First-principles data

Compound	Case	Method	Remark	Result
amorphous In-Ga-O with In:Ga = 3:1	O atom (bonded to 2 In and 1 Ga; to 3 In and 1 Ga without the defect; 1.69 Å from the defect) at an O vacancy (charge +2; the missing O was bonded to 2 In and 1 Ga; nearest metals Ga at 2.1 Å, In at 2.5 Å, In at 2.7 Å, In at 3.1 Å and In at 3.2 Å)	LAK on r2SCAN geometries	such values missed their lab check; a learned potential made the glass	NQCC C_Q for ¹⁷O 4.13 MHz
amorphous In-Ga-O with In:Ga = 2:1	O atom (bonded to 4 In; 2.55 Å from the defect) at interstitial H (charge -1; as H on metal; nearest metals In at 1.8 Å, In at 2.0 Å, In at 3.0 Å, In at 3.4 Å and Ga at 3.5 Å)	HSE06 on r2SCAN geometries	such values missed their lab check; a learned potential made the glass; usually not the lowest form at this charge; includes a lasting rearrangement of the glass	NQCC C_Q for ¹⁷O 1.92 MHz
amorphous In-Zn-O with In:Zn = 2:1	O atom (bonded to 3 In and 1 Zn; 3.73 Å from the defect) at interstitial H (charge -1; as a hydroxyl; nearest metals In at 2.5 Å, Zn at 2.5 Å, In at 2.6 Å, In at 2.7 Å and In at 3.0 Å)	r2SCAN	such values missed their lab check; a learned potential made the glass; it may ionize in a larger cell; metals trap two of the electrons, and in HSE06 such forms are almost never as stable as charge +1	NQCC C_Q for ¹⁷O 2.37 MHz; electric field gradient asymmetry parameter 0.38
amorphous Ga-Zn oxide (Ga:Zn = 2:1)	O atom (bonded to 3 Ga and 1 Zn at 1.90 to 2.24 Å), defect-free, quenched sample 3	LAK on r2SCAN geometries	such values missed their lab check; a learned potential made the glass	NQCC C_Q for ¹⁷O 3.49 MHz
amorphous In-Ga-Zn oxide (In:Ga:Zn = 2:3:1)	O atom (bonded to 1 In, 2 Ga and 1 Zn at 1.94 to 2.24 Å), defect-free, quenched sample 5	LAK on r2SCAN geometries	such values missed their lab check; a learned potential made the glass	NQCC C_Q for ¹⁷O -1.01 MHz
a-In–Ga–Zn–O with cation ratio In:Ga:Zn = 1:2:1	O atom (neighbours Ga at 1.85 Å (which has 4 O), Ga at 1.86 Å (5 O), Zn at 2.08 Å (4 O); 3.37 Å from the defect) at an O vacancy with one H 3.9 Å away (charge -1; as H on metal; the missing O was bonded to 1 In and 2 Ga; the metals nearest to the vacant site are In at 1.4 Å, Ga at 1.7 Å, Zn at 2.2 Å, Ga at 2.8 Å and Zn at 3.6 Å)	HSE06 on r2SCAN geometries	such values missed their lab check; a learned potential made the glass; metals trap two of the electrons, and in HSE06 such forms are almost never as stable as charge +1	NQCC C_Q for ¹⁷O 4.36 MHz; electric field gradient asymmetry parameter 0.60
amorphous Ga-Zn oxide (Ga:Zn = 1:1)	O atom (bonded to 1 Ga and 2 Zn; 3.39 Å from the defect) at interstitial H (charge -1; as a hydroxyl; nearest metals Zn at 2.5 Å, Ga at 2.6 Å, Ga at 2.6 Å, Zn at 2.7 Å and Zn at 2.9 Å)	r2SCAN	such values missed their lab check; a learned potential made the glass; metals trap two of the electrons	NQCC C_Q for ¹⁷O 3.68 MHz; electric field gradient asymmetry parameter 0.77
a-In–Ga–Zn–O with cation ratio In:Ga:Zn = 2:1:3	O atom (bonded to 4 In; 3.07 Å from the defect) at interstitial H (charge -1; as a hydroxyl; nearest metals Zn at 2.5 Å, Zn at 2.6 Å, Zn at 2.6 Å, Ga at 2.7 Å and In at 2.7 Å)	LAK on r2SCAN geometries	such values missed their lab check; a learned potential made the glass; it may ionize in a larger cell; metals trap two of the electrons, and in HSE06 such forms are almost never as stable as charge +1	NQCC C_Q for ¹⁷O 2.35 MHz
amorphous In-Ga-Zn oxide (In:Ga:Zn = 1:1:2)	O atom (bonded to 2 Ga and 1 Zn; 3.70 Å from the defect) at interstitial H (charge -1; as a hydroxyl; nearest metals Ga at 2.3 Å, Zn at 2.5 Å, Ga at 2.5 Å, Ga at 2.8 Å and Zn at 3.0 Å)	LAK on r2SCAN geometries	such values missed their lab check; a learned potential made the glass; metals trap two of the electrons, and in HSE06 such forms are almost never as stable as charge +1; includes a lasting rearrangement of the glass	NQCC C_Q for ¹⁷O 4.87 MHz
amorphous In-Zn oxide (In:Zn = 5:1)	O atom (bonded to 3 In and 1 Zn; 3.13 Å from the defect) at an O vacancy holding two H (charge +2; as one H on metal and a hydroxyl; the missing O was bonded to 3 In; nearest metals In at 1.9 Å, In at 2.2 Å, In at 2.7 Å, In at 3.1 Å and In at 3.3 Å)	r2SCAN	such values missed their lab check; a learned potential made the glass	NQCC C_Q for ¹⁷O -2.78 MHz; electric field gradient asymmetry parameter 0.69
amorphous In-Ga-O with In:Ga = 1:5	O atom (bonded to 3 Ga at 1.83 to 2.00 Å), quenched structure 7, no defects	LAK on r2SCAN geometries	such values missed their lab check; a learned potential made the glass	NQCC C_Q for ¹⁷O 4.42 MHz
amorphous Ga-Zn-O with Ga:Zn = 5:1	O atom (bonded to 3 Ga at 1.81 to 2.14 Å), quenched structure 7, no defects	LAK on r2SCAN geometries	such values missed their lab check; a learned potential made the glass	NQCC C_Q for ¹⁷O 3.40 MHz
a-In–Ga–Zn–O with cation ratio In:Ga:Zn = 3:2:1	O atom (bonded to 3 In at 2.04 to 2.10 Å), quenched structure 5, no defects	LAK on r2SCAN geometries	such values missed their lab check; a learned potential made the glass	NQCC C_Q for ¹⁷O 4.93 MHz